First-principles data

r2SCAN+rVV10 predicts that Bi2Te3-type In2Te3 in R-3m has a sliding energy barrier of 4.61 meV/Å^2 and a barrier height for layer gliding (at the higher-barrier gap where there are two) of 4.61 meV/Å^2.